Simulation summary

1. ordered Hf<sub>2</sub>In<sub>2.5</sub>Al<sub>0.5</sub> (P4/m): r²SCAN bare plasma frequency ω<sub>pl</sub> 3.70 eV, Fermi-surface rms average of v<sub>F</sub> 4.90 ×10⁵ m/s, interconnect figure of merit ρλ 18.9 ×10⁻¹⁶ Ω m², smallest intraband plasma frequency 3.08 eV, ω<sub>p</sub>,max 3.97 eV, ρλ along the most favorable axis 17.7 ×10⁻¹⁶ Ω m²
2. Ba<sub>3</sub>SiO<sub>5</sub> (P-43m): HSE06 theoretical energy band gap 4.43 eV
3. BiCuF<sub>5</sub> (C2/c): r2SCAN shifted to the HSE06 gap E<sub>onset</sub> (direct absorption, α = 1/μm) 4.58 eV, theoretical energy difference ΔE (absorption onset minus band gap) 0.07 eV, E<sub>onset</sub> (direct absorption, α = 10/μm) 5.21 eV, α<sub>dir</sub>(589 nm) 0.00 per μm, limiting efficiency of a 0.5-micrometre-thick solar cell based on the direct absorption spectrum 0.0 %
4. Cs2GeSe2S (C2/m): r2SCAN+rVV10 hole effective mass along the b axis 1.3 m0, hole effective mass at 8 degrees from the direction perpendicular to the ab plane 2.9 m0, hole band mass in a direction inclined at 8° to [100] 5.7 m0
5. YbRhAl (Pnma): r²SCAN resistivity × MFP, worst axis 21.1 ×10⁻¹⁶ Ω m²
6. K<sub>3</sub>Li<sub>2</sub>ZnF<sub>8</sub> (C2/m): r²SCAN total magnetic moment per atom 0.00 Bohr magnetons per atom
7. BaPd<sub>2</sub>F<sub>6</sub> (I4/mmm): r²SCAN n-type DOS effective mass 4.7 m0, N<sub>C</sub> (300 K) 2.6e+20 cm⁻³, energy of the next same-spin conduction band above the lowest conduction band 0.00 eV, effective mass (holes) 2.5 m0, effective hole mass for density of states calculations 5.9 m0, effective DOS N<sub>v</sub> (T = 300 K) 3.6e+20 cm⁻³
8. LaYRhPd (Amm2): r²SCAN 4d-projected electron count per Rh site in the occupied bands 8.4, occupied Rh 4d band center relative to the Fermi level -2.25 eV, 4d-projected electron count per Pd site in the occupied bands 9.2, occupied Pd 4d band center relative to the Fermi level -3.49 eV
9. La<sub>6</sub>Si<sub>2</sub>C (P2<sub>1</sub>/c): r²SCAN total magnetic moment per atom 0.41 Bohr magnetons per atom
10. BaAuScSe2S (Cmcm): r²SCAN E_above_hull 93 meV/atom, cohesive energy of the solid 4.54 eV atom⁻¹, crystallographic density D<sub>x</sub> 6.48 g/cm3, energy of formation including the spin-orbit interaction -1.625 eV atom⁻¹
11. Y<sub>4</sub>PdPt<sub>3</sub> (Pm): r²SCAN d<sub>NN</sub>(Y–Pt) 2.86 Å, d<sub>NN</sub>(Pd–Pt) 2.87 Å, d<sub>NN</sub>(Y–Pd) 2.89 Å
12. Zn<sub>2</sub>GaAl<sub>2</sub> (C2/m): r²SCAN (remark: elastically unstable) elastic stiffness constant C<sub>11</sub> 120 GPa, elastic stiffness constant C<sub>12</sub> 66.0 GPa, elastic stiffness constant C<sub>13</sub> 61.7 GPa, elastic stiffness constant C<sub>22</sub> 103 GPa, elastic stiffness constant C<sub>23</sub> 51.7 GPa, elastic stiffness constant C<sub>33</sub> 102 GPa
13. FrZnBi (P-6m2): r2SCAN+rVV10 Zn 3d contribution to N(E<sub>F</sub>) in states per eV per Zn atom 0.002, Bi 6s contribution to N(E<sub>F</sub>) in states per eV per Bi atom 0.001, Bi 6p contribution to N(E<sub>F</sub>) in states per eV per Bi atom 0.052
14. TlZnRuCl<sub>6</sub> (P312): r2SCAN+rVV10 Cl NQCC (absolute value) 27.2 MHz, position of the highest-frequency peak in the chlorine NQR spectrum 15.3 MHz
15. Mg<sub>8</sub>Rh<sub>2</sub>Bi<sub>3</sub> (Cmmm): r²SCAN ⟨q<sub>Bader</sub>⟩(Mg) 1.46 e, ⟨q<sub>Bader</sub>⟩(Rh) -3.53 e, ⟨q<sub>Bader</sub>⟩(Bi) -1.53 e
16. face-centered cubic Pa: r²SCAN 6d-projected electron count per Pa site in the occupied bands 2.7, occupied Pa 6d band center relative to the Fermi level -2.19 eV, 5f-projected electron count per Pa site in the occupied bands 1.7, occupied Pa 5f band center relative to the Fermi level -1.08 eV
17. Li<sub>6</sub>SeO<sub>6</sub> (R-3): r2SCAN shifted to the HSE06 gap n<sub>o</sub>(589 nm) 1.75, refractive index n in the crystallographic c direction at λ = 589 nm 1.78
18. Ti4Al2CO (P-3m1): r²SCAN absorptive part of the interband relative permittivity at 0.5 eV 54, absorptive part of the interband relative permittivity at 0.75 eV 42, absorptive part of the interband relative permittivity at 1 eV 34, absorptive part of the interband relative permittivity at 1.25 eV 31, absorptive part of the interband relative permittivity at 1.5 eV 24, absorptive part of the interband relative permittivity at 2 eV 18
19. La4Ni13C4 (Cmmm): r²SCAN mean atoms-in-molecules (AIM) basin volume for La 19.3 Å3, mean atoms-in-molecules (AIM) basin volume for Ni 13.0 Å3, mean atoms-in-molecules (AIM) basin volume for C 9.7 Å3
20. CsTb<sub>2</sub>Ag<sub>3</sub>Se<sub>5</sub> (Cmcm): r2SCAN+rVV10 E(VB) − E(VB−1) 0.06 eV
21. MgZr5Ir6 (Immm): r²SCAN hyperbolic bandwidth 0.00 eV, mean ε2 over 800–2500 nm (interband only, no Drude term) 33
22. LaCu<sub>6</sub> (P2<sub>1</sub>/c): r²SCAN real dielectric function ε<sub>1</sub>(633 nm) -7.2, imaginary part of the dielectric function at 633 nm 16
23. Mn<sub>3</sub>Fe<sub>8</sub>Si<sub>5</sub> (Pm-3m): r²SCAN modulus of elasticity in shear 150 GPa, Young's modulus of elasticity 371 GPa, Poisson's ratio (μ) 0.24, crystallographic density D<sub>x</sub> 7.35 g/cm3, B 236 GPa, universal anisotropy 0.34
24. La<sub>5</sub>Cu<sub>2</sub>In (I4/mcm): r²SCAN V/N 29.6 Å³ per atom